Calculated properties

formula; case; method; remark; result
TaCr2–β-Ga2O3 (001) interface; -; r²SCAN with HSE06 band edges; this method failed its lab check; "n-type Schottky barrier 0.09 eV; p-type Schottky barrier 4.09 eV"
CoSi–GaN (000-1) interface; -; r²SCAN with HSE06 band edges; this method failed its lab check; "n-type Schottky barrier -0.38 eV; p-type Schottky barrier 3.53 eV"
K(110) on Sr-ended SrHfO3(101) (orthorhombic perovskite structure); -; r²SCAN+rVV10 with HSE06 band edges; -; n-type Schottky barrier 1.80 eV
hexagonal MnAs (10-10) grown on cubic MgO (100); -; r²SCAN+rVV10; this method failed a lab check: work of separation; ideal work of separation 0.36 J m-2
Cr3Ru gate on a-HfO2; -; r²SCAN with HSE06 band edges; "a learned potential made the glass; doubtful"; p-type Schottky barrier 3.842 eV
interfacial As-site Te in the In0.5Al0.5As/In0.5Ga0.5As(001) heterostructure; 1.44 x 10^14 cm^-2; r2SCAN; -; "dopant energy at the interface relative to that in bulk In0.5Ga0.5As 0.08 eV; dopant energy at the interface relative to that in bulk In0.5Al0.5As -0.26 eV; partitioning energy (bulk In0.5Al0.5As minus bulk In0.5Ga0.5As) 0.34 eV"
hexagonal Na3Sb (0001) on an orthorhombic InGaN2 (100) [wurtzite (11-20)] substrate; -; r²SCAN+rVV10 with HSE06 band edges; -; "valence band lineup (Na3Sb measured from InGaN2) 0.76 eV; conduction band lineup (Na3Sb measured from InGaN2) 0.05 eV"
beryllium in tantalum at 650 K; -; r2SCAN; -; "grain-boundary segregation free energy ΔG_seg -2.905 eV; GB segregation energy at the energetically preferred site -2.729 eV; excess volume per solute atom -6.760 Å3"
tetragonal MgF2 (100) on a hexagonal MoTe2 (0001) substrate; -; r²SCAN+rVV10 with HSE06 band edges; -; "valence band lineup (MgF2 measured from MoTe2) -5.94 eV; conduction band lineup (MgF2 measured from MoTe2) 2.48 eV"
cubic SrMnO3 (111) on a rhombohedral Ba3P2O8 (0001) substrate; -; r²SCAN+rVV10 with HSE06 band edges; -; "valence band lineup (SrMnO3 measured from Ba3P2O8) 0.56 eV; conduction band lineup (SrMnO3 measured from Ba3P2O8) -4.55 eV"
PtGe2–GaSb (100) interface; -; r²SCAN with HSE06 band edges; "this method failed a lab check: a barrier's change between two contacts on one III–V crystal; this method failed a lab check: a barrier's change between two nitrides or other such compounds on Si or Ge"; "n-type Schottky barrier 0.40 eV; p-type Schottky barrier 0.14 eV"
cubic ErAs (100) grown on cubic ZrCoBi (100); -; r²SCAN+rVV10; this method failed a lab check: work of separation; ideal work of separation 1.77 J m-2
orthorhombic Hf3AlN (010) on top of trigonal Se (10-10); -; r²SCAN+rVV10 with HSE06 band edges; this method failed a lab check: a barrier's change between two metals on one substrate; "n-type Schottky barrier 0.96 eV; p-type Schottky barrier 0.61 eV"
Pm-3m LuMg(110) on Fm-3m Rb2O(111); -; r²SCAN+rVV10 with HSE06 band edges; this method failed a lab check: a barrier's change between two metals on one substrate; "n-type Schottky barrier 2.03 eV; p-type Schottky barrier 0.72 eV"
tetragonal Ga2Te5 (101) on a cubic SrTiO3 (110) substrate; -; r²SCAN+rVV10 with HSE06 band edges; -; "valence band lineup (Ga2Te5 measured from SrTiO3) 2.56 eV; conduction band lineup (Ga2Te5 measured from SrTiO3) 0.72 eV"
crystalline TiAlN2 gate on a-ZrO2, with 7 interfacial O atoms per nm²; -; r2SCAN; "a learned potential made the glass; this method failed its lab check"; eWF 5.897 eV